Q: What does r2SCAN+rVV10 give for the etch step (*Si)GeH3 + HF(g) + H2O(g) → *SiH + GeH3F(g) + H2O(g) (HF breaking the last Ge-Si back bond, with H2O as the proton's relay) on Si(111), with one H on each top Si atom (1.15 nm² cell)?
A: The r(Si–H) (newly formed bond, product) is 1.50 Å.